Calculated properties

We ran HSE06 on Cu on In's site in bixbyite In2O3 (space group Ia-3) (charge -1, spin 1/2, on the In site with 6 O at a mean 2.19 Å, about C2 symmetry, nucleus: In with 6 O at 2.15 to 2.23 Å, 3.29 Å from the atom with the most spin, mean of 2 alike) (remark: the isotropic part lacks core polarization) and found that its principal ¹¹⁵In hyperfine value (smallest in size) is -26.9 MHz, its principal ¹¹⁵In hyperfine value (middle in size) is -28.2 MHz and its principal ¹¹⁵In hyperfine value (largest in size) is -28.5 MHz.
We ran HSE06 on the V_P defect in zinc blende InP (space group F-43m, No. 216) (charge 0, spin 1/2, about D2d symmetry, nucleus: In with 3 P at 2.57 to 2.65 Å, with the most spin, mean of 4 alike) (remark: this charge is never the stable one; a mean over unlike nuclei or directions; the isotropic part lacks core polarization) and found that its principal ¹¹⁵In hyperfine value (smallest in size) is 898 MHz, its principal ¹¹⁵In hyperfine value (middle in size) is 904 MHz and its principal ¹¹⁵In hyperfine value (largest in size) is 1010 MHz.
When the Zn_In defect in InGaZnO4 (space group P2/m, No. 10) (Ga and Zn ordered in rows, charge +1, spin 1, on the In site with 6 O at a mean 2.19 Å, about Cs symmetry, nucleus: In with 6 O at 2.14 to 2.22 Å, 2.19 Å from the atom with the most spin, mean of 2 alike) is calculated with HSE06 (remark: the isotropic part lacks core polarization), the principal ¹¹⁵In hyperfine value (smallest in size) is -111 MHz, the principal ¹¹⁵In hyperfine value (middle in size) is -112 MHz and the principal ¹¹⁵In hyperfine value (largest in size) is -118 MHz.
We ran HSE06 on the In_Al defect in alpha-Al2O3 (charge -1, spin 1/2, about C3 symmetry, nucleus: In with 6 O at 2.10 to 2.34 Å, part of the defect and with the most spin) (remark: this charge is never the stable one; the isotropic part lacks core polarization) and found that its principal ¹¹⁵In hyperfine value (smallest in size) is 11058 MHz, its principal ¹¹⁵In hyperfine value (middle in size) is 11058 MHz and its principal ¹¹⁵In hyperfine value (largest in size) is 11150 MHz.